Simulation summary

crystal, symmetry, case, method, remark, result
GaN (gallium nitride), -, "N_i center, N↑ − N↓ equivalent to 1 μB at q = +2 and 2 μB at q = +1", HISS, "such barriers missed their lab check, and real ones can be far lower", Marcus capture barrier (electron capture at charge +2) 1.17 eV; classical capture barrier from the configuration-coordinate curves (hole capture at charge +1) 0.07 eV; Marcus capture barrier (hole capture at charge +1) 0.08 eV
(111) face of bare copper, -, "ordered monolayer of the carboxylic acid C19H38O2 (R-COOH → RCOO* + ½ H2, R = octadecyl), packing density 5.21 molecules/nm², 2 per supercell", BEEF-vdW on rev-vdW-DF2 geometries, this kind of calculation missed its lab check; such changes were mostly too negative, change in work function on coating -0.84 eV
clean (110) surface of molybdenum, -, "C atom (bonded to 2 H, C and Ru, and to 3 Mo of the surface) of intact adsorbed (2,4-dimethylpentadienyl)(ethylcyclopentadienyl)ruthenium, areal coverage of 0.89 per square nanometer", r²SCAN on r²SCAN+rVV10 geometries, "partly dissociated, with a bond stretched by over 18%", "Bader charge of C (ground state) -0.50 e; Bader charge of C (with the core hole, counting its charge) -1.18 e; adsorbate's gain of Bader electrons with the core hole (which overstates the charge transfer) 0.79"
TiSi (titanium monosilicide), Pnma, "free-standing 0.65 nm thick (100) film, 8 atomic planes, Ti termination top and bottom, bulk-truncated d12(Ti–Si) = 0.86 Å, 300 K, I ∥ [010]", r2SCAN, not checked against measurements; very sensitive to the Fermi level, ballistic conductance per width 0.641 G₀/nm; ballistic conductance per cross-sectional area 0.0763 ×10¹⁵ S/m²; ratio to the bulk's ballistic conductance per area 0.303; ratio to the bulk's conductivity (at the same constant relaxation time) 0.156
cyclo[CCH2CH2CHCCH2CH2CH]* + O* → cyclo[CCH2CH2CHCCHCH2CH]* + OH* on Ir(111), -, -, harmonic transition-state theory on optB88-vdW//rev-vdW-DF2, the same calculation in rev-vdW-DF2 missed its lab check on barriers, "log10 of the forward rate constant in s⁻¹ (200 °C, per site at unit coverages) 1.0; log10 of the forward rate constant in s⁻¹ (300 °C, per site at unit coverages) 3.2; log10 of the forward rate constant in s⁻¹ (400 °C, per site at unit coverages) 4.7; log10 of the backward rate constant in s⁻¹ (300 °C, per site at unit coverages) 2.3"
gas-phase reaction Al(CH3CH(CH3)O)(CH3)2 + SiCl(OSiH3)3 → Al(CH3)2Cl + Si(OSiH3)3(OCH(CH3)2), -, second reactant: a molecular model of a chloride; surface modeled: silica, transition-state theory with Eckart tunneling on PBE0-D3(BJ)//ωB97X-D3(BJ), "not checked against measurements; overstated, as the saddle lies below the reactants", "log10 of the rate constant in cm³ molecule⁻¹ s⁻¹ (100 °C, high-pressure limit) -15.6; log10 of the rate constant in cm³ molecule⁻¹ s⁻¹ (200 °C, high-pressure limit) -16.1; log10 of the rate constant in cm³ molecule⁻¹ s⁻¹ (300 °C, high-pressure limit) -16.4; log10 of the rate constant in cm³ molecule⁻¹ s⁻¹ (400 °C, high-pressure limit) -16.6"
aqueous cleavage of the Si-O bond of SiF3-OPO(OH)2 (a cluster model of phosphosilicate glass) by F⁻, -, "microsolvated by 3 extra waters, 1 mol/L etchant, associative route", ωB97M-V/SMD//B3LYP-D4, this method missed its lab check, electronic energy of the fourth transition state relative to the separated reactants (Si-O breaks and 2 H transfers) -135.1 kJ/mol; electronic energy of the product complex relative to the separated reactants -162.4 kJ/mol
gas-phase oxidative addition Ir(MeCp) + HI → IrH(MeCp)I, -, -, ωB97X-D3(BJ), -, Hirshfeld charge on the Ir in the first reactant 0.03 e; I-H distance (reacting bond in the second reactant) 1.61 Å; I-H Mayer bond order (reacting bond in the second reactant) 0.99; Hirshfeld charge on the I in the second reactant -0.06 e
amorphous InGaZnO4 of low density (4.75 g/cm³), -, "O atom (neighbours Ga at 1.82 Å (which has 4 O), In at 2.10 Å (5 O), In at 2.13 Å (6 O)), defect-free, quenched sample 2", r2SCAN, not checked against measurements; a learned potential made the glass, initial-state O 1s binding-energy shift (relative to its element's mean in the defect-free film) -0.18 eV
Si (silicon), P6_3/mmc, "slip by 1/3[-12-10] on (10-10), interlayer distance across the slip plane: 2.21 Å", r2SCAN, not checked against measurements, unstable stacking fault energy (relaxed only along the normal) 1880 mJ/m²; fraction of the slip at the energy's maximum (relaxed only along the normal) 0.5; greatest restoring stress (relaxed only along the normal) 16.06 GPa
amorphous In-Ga-Zn oxide (In:Ga:Zn = 10:1:1), -, "Ga atom (with a share of the trapped electrons; neighbours O at 1.84, 1.89 and 1.92 Å; nearest metal In at 2.57 Å; 2.71 Å from the defect) at interstitial H (charge -1; as a hydroxyl; nearest metals In at 2.6 Å, Ga at 2.7 Å, In at 2.7 Å, In at 3.1 Å and Zn at 3.2 Å)", LAK on r²SCAN geometries, "such values missed their lab check; a learned potential made the glass; metals trap two of the electrons, and in HSE06 such forms are almost never as stable as charge +1; includes a lasting rearrangement of the glass", quadrupole coupling C_Q of ⁷¹Ga -20.1 MHz; field-gradient asymmetry η 0.61
amorphous indium zinc oxide (In:Zn = 1:1 in atomic ratio) with interstitial oxygen, -, site-averaged value, r2SCAN, "a learned potential made the glass; not checked against measurements, and a related check on crystals missed; the RPA puts such levels lower in energy", transition level below conduction band (0/-2) 0.44 eV
"columnar-ordered In-substituted wurtzite AlN (In on 25% of cation sites, filled columns parallel to the c axis)", -, unstrained Al36In12N48 supercell, LDA, the same calculation in r2SCAN+rVV10 missed its lab check, electromechanical coupling kt² 6.2 %
bare α-Al2O3(1-102), -, "recoil ejection of O from the surface, kick along the outward normal to the O atom, which has 3 O-Al bonds to the surface and is outermost, 1.22 nm² cell at 0 K, one trajectory after a recoil of 11.69 eV", r²SCAN molecular dynamics, -, magnetic moment within the O's atomic spheres (at 4.62 fs) 0.00 μB; magnetic moment within the O's atomic spheres (at 9.76 fs) 0.00 μB; magnetic moment within the O's atomic spheres (at 14.81 fs) 0.00 μB; magnetic moment within the O's atomic spheres (at 22.38 fs) 0.64 μB; magnetic moment within the O's atomic spheres (at 32.19 fs) 1.13 μB; magnetic moment within the O's atomic spheres (at 44.05 fs) 1.24 μB
Ru(EtCp)(dmpd) adsorbed on Ru(0001) precovered with 7.5 O per nm², -, "1.59 nm² cell, dmpd: 2,4-dimethylpentadienyl", RPBE//rev-vdW-DF2, the same calculation in rev-vdW-DF2 missed its lab check on clean surfaces, adsorption energy (negative if bound) 0.46 eV; change in adsorption energy from the clean surface (positive if weaker) -0.17 eV
clean RuAl(110), -, "surface Ru atom (bonded to 6 Al and 4 Ru, and to Si of the adsorbate; 0.1 Å below the adsorbate-free surface's top heavy atom) beside intact adsorbed SiF4, areal coverage of 1.00 per square nanometer", r²SCAN+rVV10, "partly dissociated, with a bond stretched by over 18%; at best metastable, as a reacted form is lower", shortest bond length Ru-Al 2.57 Å; longest bond length Ru-Al 2.62 Å; shortest bond length Ru-Ru 2.86 Å; longest bond length Ru-Ru 3.06 Å; bond length Ru-Si (to the adsorbate) 2.37 Å
amorphous HfO2 with 6.7 OH per nm², -, "reaction O-H* + HfCp(NMe2)3 → O-Hf(C5H5)(NMe2)2* + HNMe2 (HfCp(NMe2)3 = (cyclopentadienyl)tris(dimethylamido)hafnium) at a full inhibitor layer of ethanethiol (bound by EtSH + OH* → C2H5S* + H2O; 3.3 per nm²), 1.19 nm² cell, gas at 10 Pa", transition-state theory on r²SCAN+rVV10, "not checked against measurements; a surface atom is drawn up, over an unknown barrier; an unconfirmed saddle; one patch of a glass that a learned potential made; with estimated vibrations", Arrhenius activation energy of the reaction from the adsorbed state (250 °C) 0.72 eV; log10 of the prefactor of the reaction from the adsorbed state in s⁻¹ (250 °C) 10.8; log10 of the rate constant of the reaction from the adsorbed state in s⁻¹ (250 °C) 3.9; log10 of the reverse rate constant in s⁻¹ (250 °C) 7.6; log10 of the reaction probability per collision (250 °C) -7.7
bare W(110), -, "reaction [C4H10O3Si]H* + MoCl5 → [C4H10O3Si]MoCl4* + HCl at a full inhibitor layer of butyltrihydroxysilane (bound by Si(nBu)(OH)3 → SiC4H11O3* + ½ H2; 5.4 per nm²), less one molecule per cell,, 1.48 nm² cell", optB88-vdW//r²SCAN+rVV10, not checked against measurements; an unconfirmed saddle; the reference layer relaxed to a lower form, transition-state energy (relative to the separated reactants) -1.17 eV
beta-silicon nitride, -, "O_i center, charge -2, defect conc. 1E20 cm-3, w/o free-carrier scattering", r²SCAN + T-matrix and Boltzmann transport, this method missed its lab check on dopants that give free carriers; the defect's scattering is probably a little low; this method makes the pure crystal's conductivity far too high, lattice thermal conductivity at 300 K (perpendicular to c) 86.4 W/(m K); lattice thermal conductivity at 300 K (along c) 167 W/(m K)
Ir(CO)3⁻ + CO⁺ ion-pair channel of gas-phase Ir(CO)4 under electron impact, -, -, B2GP-PLYP-D3(BJ)//ωB97X-D3(BJ), not checked against measurements, thermochemical threshold energy at 0 K 12.67 eV
(11-20)-plane 180° domain wall of wz-ZnO, -, "armchair IDB, ε11 = ε22 = -2% (3 = polar axis)", r²SCAN+rVV10, -, mean bond length of Zn (inside a domain) 1.954 Å; mean bond length of Zn (at the wall) 1.951 Å; mean bond length of Zn (at the moving wall's transition state) 1.945 Å
amorphous SiO2 surface with an OH density of 4.1 nm⁻², -, "reaction O-H* + (O)2Sn(NMe2)2* → (O)3Sn(NMe2)* + HNMe2 (later ligand exchange; following O-H* + Sn(NMe2)4 → O-Sn(NMe2)3* + HNMe2 and then O-H* + O-Sn(NMe2)3* → (O)2Sn(NMe2)2* + HNMe2; the grafted Sn is bonded to two O of the surface), 1.45 nm² slab cell", r²SCAN+rVV10, not checked against measurements; may be largely strain; one patch of a glass that a learned potential made, "reaction energy (to the separated products) 0.59 eV; reaction energy (to the adsorbed products, before desorption) -0.87 eV; desorption energy of the gaseous product 1.46 eV"
vacant O site near the junction of Si2N2O with the (001) surface of Si, -, "at a depth of 1.8 Å in amorphous Si2N2O from interface 2, 2-fold coordinated by Si", HSE06, one site in one model; a lower state of another sort isn't counted; this method missed its lab check, effective correlation energy U (charge +1) 0.53 eV
HfO2 (polar orthorhombic Pca2₁) doped with Pb on 3.12% of the cation sublattice and charge-balanced by vacancies on 1.56% of O sites, -, "zero stress, single Hf31PbO63 SQS, single domain, axis 1 ∥ long axis, axis 3 ∥ P (fluorite reference)", PBEsol, not checked against measurements, "piezoelectric constant d33 -1.8 pm/V; piezoelectric constant d31 -2.7 pm/V; piezoelectric constant d32 -2.5 pm/V; piezoelectric constant d15 -2.6 pm/V; piezoelectric constant d24 7.4 pm/V; piezoelectric constant d33,f of a clamped film (along c) -3.47 pm/V"
CH2CCH* dissociation to CHCCH* + H* over ε-TaN(10-11) with N termination, -, -, RPBE//rev-vdW-DF2, -, activation barrier from the adsorbed reactant 1.72 eV
intermetallic ScPt2Sn, Fm-3m, r²SCAN geometry, LAK, the lattice has imaginary phonons at 295 K in one or more functionals, ballistic conductance per area (across the (001) plane) 0.705 ×10¹⁵ S/m²; ballistic conductance per area (across the (110) plane) 0.743 ×10¹⁵ S/m²; ballistic conductance per area (across the (111) plane) 0.766 ×10¹⁵ S/m²
gaseous SiFCl2I, -, name: dichlorofluoroiodosilane, ωB97M-V//ωB97X-D3(BJ), not checked against measurements, adiabatic electron affinity 1.09 eV; anion vertical detachment energy 2.74 eV
neutral Ar atom interacting with a neutral Cd atom in vacuum, -, "different orbitals for different spins, lowest state found", scalar-relativistic r²SCAN, -, expectation value of S² (2.2 Å apart) 0.00; expectation value of S² (2.4 Å apart) 0.00; expectation value of S² (2.6 Å apart) 0.00; expectation value of S² (2.8 Å apart) 0.00; expectation value of S² (3 Å apart) 0.00; expectation value of S² (3.25 Å apart) 0.00
the gas-phase reaction Pd(hfac)2 + HF → PdF(hfac) + Hhfac, -, hfac: hexafluoroacetylacetonato, r²SCAN-D4//PBE0-D3(BJ), not checked against measurements; the saddle lies below the separated products; the barrier from the reactants' complex may be much higher, "activation enthalpy at 298 K (one step, from separated reactants) 61.7 kJ/mol"
transition state of the gas-phase reaction Hf(CH3O)3Cp + SiH(OSiH3)3 → Hf(Si(OSiH3)3)(CH3O)2Cp + CH3OH, -, singlet path; second reactant: a molecular model of a hydride; surface modeled: silica, ωB97X-D3(BJ), -, H-O distance (forming bond) 1.20 Å; H-O Mayer bond order (forming bond) 0.41
MoO2(NH)Br* + H* → MoO2(NH)* + HBr* on the Mo/N-terminated β-Mo2N(001) surface, -, -, RPBE//rev-vdW-DF2, this method puts whole depositions too far uphill; the program warned about an electronic state, reaction energy (each species adsorbed separately) 1.89 eV
"aqueous cleavage of the Si-C bond of Si(OH)3-CH2Cl (a cluster model of a low-k film, as made or after a plasma) by OH⁻", -, "microsolvated by 3 extra waters, 1 mol/L etchant, associative route", LC-ωPBE-D3(BJ)/SMD//B3LYP-D4, this method missed its lab check; the change with temperature is unreliable, "log10 of the Eyring rate per bond in s⁻¹ (80 °C, 1 mol/L of etchant) -3.7"